Calculated properties

α-quartz silicon dioxide (P3<sub>2</sub>21), O<sub>i</sub>, net spin 1 μB at charge -1 and 0 μB at charge -2, in a metastable form at charge -1
functional: HISS
mass-weighted lattice relaxation ΔQ between the -1 and -2 charge states: 4.13 amu^½ Å
maximum atomic displacement between charge states -1 and -2: 0.33 Å

methylated silica glass (SiCOH) with three Si atoms for every two methyl groups (simulation cell Si<sub>27</sub>C<sub>18</sub>O<sub>45</sub>H<sub>54</sub>), reaction Si-O + HCl → Si-Cl + H-O of one molecule with one Si-O bond, at one 1.65 Å bond picked for a low transition state, with the attacked Si bonded to 3 O and 1 C, and the leaving O to 2 Si at an angle of 127° to the bond, at the transition state
functional: r²SCAN+rVV10
remark: the glass is a bond-switching model
distance between the attacked Si and the leaving O: 1.97 Å
Si–Cl_mol distance at the attacked Si: 2.35 Å
distance between the attacking molecule's chlorine and the transferring hydrogen: 2.04 Å
r(leaving O···transferred H): 0.99 Å

the gas-phase oxidative addition Rh(Me-amd)(CO) + SiH4 → RhH(Me-amd)(SiH3)(CO), Me-amd: N,N'-dimethylacetamidinate
functional: ωB97X-D3(BJ)
remark: the bond is only partly broken in the product
ΔS of reaction at 1 bar and 298 K: -150.0 J/(mol K)
ΔZPE of reaction: 8.3 kJ/mol

the reaction CH3C(O)2CHC(CH2)O* + O* → CH3C(O)2CC(CH2)O* + OH* on Rh(211)
functional: optB88-vdW//rev-vdW-DF2
remark: not checked against measurements
Δ<sub>r</sub>E for separately adsorbed species: -0.08 eV

an intermediate of the gas-phase ligand exchange Ga(CH3)3 + AlI3 → Ga(CH3)2I + Al(CH3)I2, singlet, with both the old and the new bonds
functional: PBE0-D3(BJ)//ωB97X-D3(BJ)
remark: not checked against measurements
enthalpy minus the summed enthalpies of the isolated reactants, all at 298 K: -96.6 kJ/mol

zinc-blende InAs (F-43m), Rh on In's site
functional: HSE
remark: spin-orbit coupling matters here, and is left out; less sure for a partly filled d or f shell; a lower state may be missing; this method missed its lab check
(+/0) donor level above the valence band: 0.30 eV
(+/0) donor level below the conduction band: 0.12 eV

polar orthorhombic (space group No. 29) ZrO<sub>2</sub> co-substituted with Al (3.12% of cation sites) and Y (3.12% of cation sites) plus compensating O-site vacancies (1.56% of O sites), stress-free, one quasi-random Zr30AlYO63 cell, uniform polarization reversal with the polar and spacer layers swapping roles
functional: r²SCAN+rVV10
mean displacement of the anion sublattice relative to the cation sublattice: 0.489 Å
effective charge of an anion over its travel: -1.96 e

monoclinic zirconium dioxide (P2<sub>1</sub>/c), V<sub>O</sub>, charge +1, spin 1/2, on the O site with 3 Zr at a mean 2.09 Å, about C1 symmetry, nucleus: O with 4 Zr at 2.13 to 2.31 Å, 6.09 Å from the atom with the most spin
functional: HSE
a<sub>iso</sub>(¹⁷O): -12.6 MHz
¹⁷O anisotropic hfi parameter (A∥ − a)/2: -1.34 MHz
eQV_zz/h at the ¹⁷O nucleus: -0.98 MHz
η<sub>EFG</sub>: 0.46
∫(ρ↑ − ρ↓) dV over the atom's Voronoi cell: 0.010 electrons
s-projected spin magnetization within the atom's PAW sphere: 0.001 electrons

gaseous Se(CF3), name: (trifluoromethyl)selenium
functional: ωB97X-D3(BJ)
zero-point energy E<sub>ZP</sub>: 0.378 eV
lowest harmonic wavenumber ν̃_min: 183 cm^-1
largest harmonic wavenumber: 1186 cm^-1

otherwise clean Si(001)-(2×1) surface, reaction SiH3* → SiH2* + H* (decomposition of an adsorbed fragment; the group's H moves to a surface Si atom that is bonded to its site, and its Si atom bonds to a surface Si atom that is bonded to its site) at neighbouring atoms of two dimers in one row (Si-SiH3 and Si-H), 2.36 nm² cell
functional: transition-state theory on RPBE//r²SCAN+rVV10
remark: r2SCAN+rVV10 missed its lab check on barriers; a state with two lone dangling bonds may have a lower, spin-polarized form
log k (base 10, s⁻¹), 400 °C: 7.9
log k (base 10, s⁻¹), 600 °C: 8.8
log k (base 10, s⁻¹), 800 °C: 9.4
log k (base 10, s⁻¹), 1000 °C: 9.8

RhSi (rhodium silicide) (Pnma), Si<sub>Rh</sub>
functional: RPBE + dilute-defect thermodynamics
remark: not checked against measurements
Arrhenius formation energy at 300 °C at exact stoichiometry: 2.67 eV
apparent defect formation energy at 300 °C, 0.2 at.% excess Rh: 5.69 eV
apparent defect formation energy at 300 °C, 0.2 at.% excess Si: 0.00 eV

Ge(100)-(2×1), with one OH and one H on each dimer, and every OH on the same side of the row, band of the Ge-H stretch of GeH bonded to three Ge (4 modes per cell), 1.3 nm² cell
functional: r²SCAN+rVV10
ν̃_harm of the band's lowest-wavenumber component: 2065 cm^-1
upper end of the band's harmonic frequency range: 2072 cm^-1

the reaction RuOF4* + Zn* → RuOF3* + ZnF* on Ru(0001)
functional: rev-vdW-DF2
remark: the saddle is only one stage's, and another may be higher; DFT didn't follow the whole path
d(Ru–F) at the transition state for the bond being cleaved: 2.10 Å
fluorine-zinc distance in the activated complex (bond being formed): 2.19 Å
absolute value of the transition-state imaginary frequency, frozen slab: 21 cm^-1
Q<sub>ads</sub>^TS (Bader, net): -1.40 e
ΔZPE‡ (forward): -0.02 eV

Mg-doped wurtzite ZnO with Mg on 50% of cation sites, stress-free, one quasi-random Zn24Mg24O48 cell
functional: HSE
remark: not checked against measurements
longitudinal sound velocity v<sub>33</sub>^D: 7.10 km s⁻¹

gas-phase dissociative electron attachment e⁻ + Mo(MeCp)2 → Mo(MeCp) + MeCp⁻
functional: B2GP-PLYP-D3(BJ)//ωB97X-D3(BJ)
remark: not checked against measurements
minimum energy thermochemically required for the reaction at 0 K: 4.12 eV

surface reaction TaI<sub>5</sub>(ads) + SiI<sub>3</sub>(ads) → TaI<sub>4</sub>(ads) + SiI<sub>4</sub>(ads) on Si-terminated TaSi<sub>2</sub>(10-12)
functional: optB88-vdW//rev-vdW-DF2
remark: this method puts whole depositions too far uphill
Δ<sub>r</sub>E for separately adsorbed species: 0.35 eV